First-principles data

SiO2(101) (α-cristobalite, single SiOH: 4.9 nm⁻²), Ge atom (in C10H28GeO2SbSi2; bonded to 2 O and Sb, and to O of the surface) of the adsorbed product of the step O-Ge(OEt)3* + Sb(SiMe3)3 → O-Ge(OEt)2(Sb(SiMe3)2)* + SiMe3(OEt) (earlier: Ge(OEt)4 binds at O-H and loses OEt as EtOH), adsorbed at a surface density of 0.61 × 10¹⁴ per cm² by r2SCAN on r2SCAN+rVV10 geometries (remark: the product may have lower forms; less sure, as electrons probably drifted into a level that the hole pulls down) => Bader charge of Ge with the core hole (hole charge included) 1.85 e, Bader electrons gained by the adsorbate upon core-hole creation (overestimates the charge transfer) 0.17
clean Ge(100)-p(2×2) with buckled dimers, surface Ge atom (bonded to 3 Ge, and to C of the adsorbate; 0.6 Å below the adsorbate-free surface's top heavy atom) beside intact adsorbed CF3COOH, adsorbed at a surface density of 0.78 × 10¹⁴ per cm² by r2SCAN on r2SCAN+rVV10 geometries => ground-state partial charge on Ge from Bader analysis 0.28 e, Bader charge of Ge with the core hole (hole charge included) -0.04 e
am-HfO2 with a surface OH concentration of 6.7 per nm², Ge atom (in Cl3Ge; bonded to 3 Cl, and to O of the surface) of reacted GeCl4 (split into Cl3Ge (on O) and Cl (on Hf)), adsorbed at a surface density of 0.84 × 10¹⁴ per cm² by r2SCAN on r2SCAN+rVV10 geometries (remark: one small patch, and a learned potential made the glass; other products may be lower) => ground-state partial charge on Ge from Bader analysis 2.07 e, Bader charge of Ge with the core hole (hole charge included) 2.16 e, Bader electrons gained by the adsorbate upon core-hole creation (overestimates the charge transfer) 0.25
HfN (space group Fm-3m), Ge on N's site by r²SCAN => QTAIM atomic charge q(Ge) -1.82 e, atomic magnetic moment of germanium 0 μ_B, V_rel 15.5 Å^3, minimum Ge-Hf distance 2.43 angstrom
trigonal W2C (space group P-31m), point defect Ge_W by r²SCAN => QTAIM atomic charge q(Ge) 0.52 e, atomic magnetic moment of germanium 0 μ_B, V_rel 1.0 Å^3, minimum Ge-C distance 2.15 angstrom, minimum Ge-W distance 2.58 angstrom
AlN, nearest-neighbor Ti_Al–Ge_Al pair, charge -2, atom: Ge with 3 N at 1.99 to 2.10 Å and 1 Ti at 2.40 Å, part of the defect by r²SCAN => ground-state q_Bader(Ge) 0.65 e
germanium interstitial in amorphous Ru50Ti50, inserted into the largest voids, then relaxed, average over sites by r²SCAN (remark: a learned potential made the glass) => electrons lost by Ge at its resting site (Bader analysis) -0.61 e, Ge Bader volume at the local minimum 16.4 Å^3, local magnetic moment of Ge in the relaxed position 0 μ_B, nearest-neighbour distance from Ge at its equilibrium position 2.45 angstrom
cubic Y2O3 (space group Ia-3), Ge on Y's site next to a vacancy of Y, charge -2, on the Y site with 6 O at 2.28 Å and the Y site with 6 O at 2.25 to 2.33 Å, atom: Ge with 4 O at 1.76 to 1.82 Å, part of the defect by r²SCAN => ground-state q_Bader(Ge) 2.37 e
V2N (space group P-31m), Ge on N's site, the lowest of the inequivalent sites by r²SCAN => QTAIM atomic charge q(Ge) -1.29 e, atomic magnetic moment of germanium 0 μ_B, V_rel 15.7 Å^3, minimum Ge-V distance 2.28 angstrom, minimum Ge-N distance 2.90 angstrom
an extra Ge atom in amorphous W36Si14N50, relaxed from the largest voids, mean over sites by r²SCAN (remark: a learned potential made the glass) => electrons lost by Ge at its resting site (Bader analysis) 0.20 e, Ge Bader volume at the local minimum 17.3 Å^3, local magnetic moment of Ge in the relaxed position 0 μ_B, nearest-neighbour distance from Ge at its equilibrium position 2.12 angstrom